* cubic Au in Fm-3m, no. 225, gallium replacing gold at the 60-degree (1/2)⟨110⟩ dislocation, Burgers vector 1/2⟨110⟩, line along ⟨110⟩, glide plane (111), one defect per 8.7 Å of line: DFT (PBEsol) (remark: the same calculation in r2SCAN missed its lab check in other metals) binding energy to the dislocation (positive = attractive) 0.18 eV